DFT results

With r2SCAN on HSE06 geometries, we obtain for N(As)–Si(Ga) in zinc-blende gallium arsenide (charge 0, spin 1/2, about Cs symmetry, nucleus: Ga with 4 As at 2.45 to 2.48 Å, 6.7 Å from the atom with the most spin, mean of 2 alike) (remark: this charge is never the stable one; probably depends on the cell's size) a site spin magnetisation (Voronoi-cell integration) of 0.012 electrons.
With HSE, we obtain for Y on Hf's site next to interstitial H in monoclinic HfO2 (P21/c) (charge +1, spin 1/2, about C1 symmetry, nucleus: Hf with 7 O at 2.06 to 2.19 Å, 2.17 Å from the atom with the most spin) a site spin magnetisation (Voronoi-cell integration) of -0.014 electrons, an integrated p spin density inside the atomic PAW sphere of -0.001 electrons and a d contribution to the site's PAW-sphere spin magnetisation of -0.014 electrons.
Calculations on interstitial Ir in 4H-SiC (P63mc) (4H polytype, charge 0, spin 1/2, about C1 symmetry, nucleus: C with 4 Si at 1.82 to 2.06 Å and 1 Ir at 2.15 Å, 3.36 Å from the atom with the most spin) with r2SCAN on HSE06 geometries yield a site spin magnetisation (Voronoi-cell integration) of 0.063 electrons.
Calculations on Pd on Zr's site in monoclinic ZrO2 (P21/c) (charge +1, spin 1/2, about C1 symmetry, nucleus: Zr with 7 O at 2.04 to 2.30 Å, 4.78 Å from the atom with the most spin) with HSE (remark: a lower, rearranged state exists) yield a site spin magnetisation (Voronoi-cell integration) of 0.001 electrons.
Calculations on Ge(Si)–Se(Si) in diamond cubic silicon (No. 227) (charge +1, spin 1/2, about C3v symmetry, nucleus: Se with 3 Si at 2.49 to 2.51 Å and 1 Ge at 2.66 Å, part of the defect, 2.66 Å from the atom with the most spin) with DD-PBE0 on HSE06 geometries (remark: probably depends on the cell's size) yield a site spin magnetisation (Voronoi-cell integration) of 0.033 electrons.
With HSE, we obtain for a Rh(Sn) center in rutile tin dioxide (No. 136) (charge +1, spin 1, about D2h symmetry, nucleus: Sn with 6 O at 2.05 to 2.13 Å, 3.73 Å from the atom with the most spin, mean of 4 alike) a site spin magnetisation (Voronoi-cell integration) of -0.001 electrons, a s-orbital spin population in the atom's PAW sphere of -0.001 electrons and an integrated p spin density inside the atomic PAW sphere of -0.001 electrons.
Calculations on a Pd(Ti) center in rutile titanium dioxide (No. 136) (charge -2, spin 1, about D2h symmetry, nucleus: Ti with 6 O at 1.86 to 2.01 Å, 2.93 Å from the atom with the most spin, mean of 2 alike) with PBEsol on HSE06 geometries yield a site spin magnetisation (Voronoi-cell integration) of 0.005 electrons.
With HSE, we obtain for Mn(Ga)–P(N) in wurtzite gallium nitride (charge 0, spin 2, about C3v symmetry, nucleus: P with 1 Mn at 2.24 Å and 3 Ga at 2.24 Å, part of the defect, 2.24 Å from the atom with the most spin) a site spin magnetisation (Voronoi-cell integration) of -0.185 electrons, a s-orbital spin population in the atom's PAW sphere of -0.015 electrons, an integrated p spin density inside the atomic PAW sphere of -0.133 electrons and a d contribution to the site's PAW-sphere spin magnetisation of 0.014 electrons.
With r2SCAN on HSE06 geometries, we obtain for W on Hf's site next to a vacancy of O in HfZrO4 (Pc) (polar orthorhombic phase, Hf and Zr in alternate (001) planes, charge 0, spin 1, on the O site with 2 Hf and 2 Zr at a mean 2.19 Å, about C1 symmetry, nucleus: Hf with 6 O at 2.01 to 2.22 Å, 3.52 Å from the atom with the most spin) a site spin magnetisation (Voronoi-cell integration) of -0.016 electrons.
With HSE, we obtain for Zr(Si)–Zr(Si) in alpha-quartz silica (charge +1, spin 1/2, about C1 symmetry, nucleus: Si with 4 O at 1.61 Å, 4.24 Å from the atom with the most spin) a site spin magnetisation (Voronoi-cell integration) of 0.000 electrons.
Calculations on N(C)–V(C) in diamond (carbon) (charge 0, spin 1/2, about Cs symmetry, nucleus: C with 3 C at 1.49 to 1.51 Å, 2.68 Å from the atom with the most spin) with r2SCAN on HSE06 geometries (remark: may be spin-contaminated) yield a site spin magnetisation (Voronoi-cell integration) of -0.521 electrons.
Calculations on a Fe(Y) center in cubic yttrium oxide (No. 206) (charge +1, spin 2, on the Y site with 6 O at a mean 2.28 Å, about Ci symmetry, nucleus: Fe with 6 O at 1.94 to 2.26 Å, part of the defect and with the most spin) with DD-PBE0 on HSE06 geometries yield a site spin magnetisation (Voronoi-cell integration) of 3.791 electrons.